Simulation summary

We ran r2SCAN+rVV10 on C2/m ZnV2O6(001) on P-3m1 SrMg2Bi2(0001) and found that its work of separation per unit area is 0.73 J/m^2, its shortest interfacial contact distance is 2.00 angstrom and its dipole-induced potential shift at the interface is 0.78 eV.
When orthorhombic Sb<sub>2</sub>Se<sub>3</sub> (100) on cubic Li<sub>2</sub>S (110) is calculated with r2SCAN+rVV10 with HSE06 band edges, the valence band offset of Sb<sub>2</sub>Se<sub>3</sub> with respect to Li<sub>2</sub>S is 0.91 eV and the conduction band offset of Sb<sub>2</sub>Se<sub>3</sub> with respect to Li<sub>2</sub>S is -2.07 eV.
When 1T-PdTe<sub>2</sub> (0001)/orthorhombic Cs<sub>2</sub>S<sub>3</sub> (110) is calculated with r2SCAN+rVV10 (remark: this method failed a lab check: work of separation), the work of separation per unit area is 0.30 J/m^2.
We ran r2SCAN+rVV10 on tetragonal MgSiAs<sub>2</sub> (101) on tetragonal ZnSnP<sub>2</sub> (101), lattice match 2 (remark: not checked against measurements) and found that its valence band offset of MgSiAs<sub>2</sub> with respect to ZnSnP<sub>2</sub> is -0.17 eV and its conduction band offset of MgSiAs<sub>2</sub> with respect to ZnSnP<sub>2</sub> is -0.02 eV.
We ran r2SCAN+rVV10 on Ru(0001) on Ga2O3(0001) (corundum structure) and found that its interfacial spacing d is 2.06 angstrom.
We ran r2SCAN with HSE06 band edges on the Sr<sub>3</sub>Mo–amorphous ZrO<sub>2</sub> interface (remark: a learned potential made the glass; doubtful) and found that its E<sub>F</sub> − E<sub>v</sub> at the interface is 4.312 eV.
We ran r2SCAN+rVV10 on orthorhombic AuSn<sub>4</sub> (010)/orthorhombic NbB (010) and found that its work of separation per unit area is 2.88 J/m^2, its shortest interfacial contact distance is 2.78 angstrom and its ΔΦ (AuSn<sub>4</sub> relative to NbB) is 0.18 eV.
When cubic HfO<sub>2</sub> (110) (distorted by relaxation)/rutile RuO<sub>2</sub> (100) is calculated with r2SCAN+rVV10 (remark: it rests on a soft mode; an idealized interface; this method failed its lab check), the static (relaxed-ion) inverse interfacial capacitance is 2.3 m²/F and the additional equivalent oxide thickness (EOT) including ionic relaxation is 0.8 angstrom.
We ran r2SCAN with hybrid band edges on an amorphous ZnZrO<sub>3</sub>/4H-SiC gate stack (remark: a learned potential made the glass; this method failed a lab check: barrier for electrons) and found that its conduction-edge offset (ZnZrO<sub>3</sub> relative to 4H-SiC) is 0.123 eV.
When orthorhombic YF<sub>3</sub> (111)/cubic ScAuSn (110) is calculated with r2SCAN+rVV10, the work of separation per unit area is 1.20 J/m^2, the shortest interfacial contact distance is 2.07 angstrom and the dipole-induced potential shift at the interface is -0.94 eV.
We ran r2SCAN+rVV10 with HSE06 band edges on the HfNCl/BiITe vdW heterojunction (remark: this method failed a lab check: barrier for holes) and found that its valence band offset of BiITe with respect to HfNCl is 1.704 eV.
When the Ag (111)/monolayer SnSe contact is calculated with r2SCAN+rVV10 with HSE06 band edges (remark: this method failed a lab check: a barrier's change between two contacts, against spectra), the E<sub>c</sub> − E<sub>F</sub> at the interface is 0.671 eV and the E<sub>F</sub> − E<sub>v</sub> at the interface is 0.874 eV.
When the TiC/InGaAs<sub>2</sub> (110) metal-semiconductor junction is calculated with r2SCAN meta-GGA, the interfacial energy γ is 0.85 J/m^2.
When monolayer SnS2 on NbSe2 is calculated with r2SCAN+rVV10, the work per unit area to rigidly separate the interface is 0.237 J/m^2, the height of the monolayer above the substrate surface is 3.391 angstrom, the work function Φ of the contact is 5.793 eV and the VL shift on addition of the two-dimensional layer is -0.091 eV.
We ran r2SCAN with hybrid band edges on amorphous Dy0.6In0.4O1.5 on 4H-SiC (remark: a learned potential made the glass; this method failed a lab check: barrier for electrons; 4f levels left out) and found that its conduction-edge offset (Dy<sub>0.6</sub>In<sub>0.4</sub>O<sub>1.5</sub> relative to 4H-SiC) is -1.021 eV.
We ran HSE06 hybrid DFT on Si_Ge substitutional impurity at the NiGe(101)∥Ge(111) interface (impurity sheet density 1.79×10¹⁴ cm⁻²) (remark: an idealized interface; the same calculation in r2SCAN failed its lab check) and found that its Φ<sub>Bn</sub> is 0.47 eV and its p-type Schottky barrier height is 0.28 eV.
When the YS/GaN (0001) metal-semiconductor junction is calculated with r2SCAN with HSE06 band edges (remark: this method failed its lab check), the E<sub>c</sub> − E<sub>F</sub> at the interface is 1.52 eV and the E<sub>F</sub> − E<sub>v</sub> at the interface is 1.63 eV.
We ran r2SCAN meta-GGA on interstitially incorporated Cl at the SiO<sub>2</sub>/Si(001) boundary, graded interface structure (impurity sheet density 1.69×10¹⁴ cm⁻²) (remark: another sort of site lies lower; energies inside the insulator are largely the cost of charging the slab; a lone dopant may differ; an idealized interface; this method failed its lab check) and found that its relative energy of an interstitial in bulk silicon (main interface site as zero) is 2.32 eV, its energy of the dopant on an interfacial O site with respect to the main interface site is -0.25 eV, its interfacial interstitial energy relative to the main interface site is 0.00 eV, its E(interstitial in SiO<sub>2</sub> bulk) − E(main interface site) is 1.01 eV and its energy at the O site in bulk SiO<sub>2</sub> relative to the main interface site is 0.59 eV.
When Pm-3m ScF3(110) on Aem2 Bi2TeO5(100) is calculated with r2SCAN+rVV10 with HSE06 band edges, the valence band offset of ScF<sub>3</sub> with respect to Bi<sub>2</sub>TeO<sub>5</sub> is -3.48 eV and the conduction band offset of ScF<sub>3</sub> with respect to Bi<sub>2</sub>TeO<sub>5</sub> is 2.23 eV.
We ran r2SCAN+rVV10 with HSE06 band edges on the Sc (0001)/monolayer antimonene contact (remark: the sheet didn't stay whole; this method failed a lab check: a barrier's change between two contacts, against spectra) and found that its E<sub>c</sub> − E<sub>F</sub> at the interface is 1.066 eV and its E<sub>F</sub> − E<sub>v</sub> at the interface is 0.403 eV.
When the In2Se3-tet/SnSb<sub>2</sub>Te<sub>4</sub> vdW heterojunction is calculated with r2SCAN+rVV10 with HSE06 band edges, the conduction band offset of In<sub>2</sub>Se<sub>3</sub>-tet with respect to SnSb<sub>2</sub>Te<sub>4</sub> is 0.429 eV.
We ran r2SCAN+rVV10 with dielectric-dependent hybrid r2SCAN band edges on zinc-blende AlSb (110) on chalcopyrite CuAlTe<sub>2</sub> (110) (remark: this method missed its lab check) and found that its conduction band offset of AlSb with respect to CuAlTe<sub>2</sub> is -0.25 eV.
When a bcc Mo (110) contact to perovskite SrBiO<sub>3</sub> (10-1) is calculated with r2SCAN+rVV10 with HSE06 band edges (remark: this method failed a lab check: a barrier's change between two metals on one substrate), the E<sub>c</sub> − E<sub>F</sub> at the interface is -0.05 eV and the E<sub>F</sub> − E<sub>v</sub> at the interface is 1.14 eV.
When rhombohedral SrZrN<sub>2</sub> (10-14)/tetragonal CuAlS<sub>2</sub> (101) is calculated with r2SCAN+rVV10, the work of separation per unit area is 0.97 J/m^2, the shortest interfacial contact distance is 1.84 angstrom and the dipole-induced potential shift at the interface is -1.94 eV.